First-principles data

Experimentally, AgFeS2 (chalcopyrite, I-42d) has a density of 4.53 g/cm³.
Q: What does DFT-r2SCAN give for AgFeS2 (space group Pna21, #33)?
A: The crystal density is 4.54 g/cc, the decomposition energy (negative if stable) is -29 meV per atom and the cohesion energy is 3.80 eV atom⁻¹.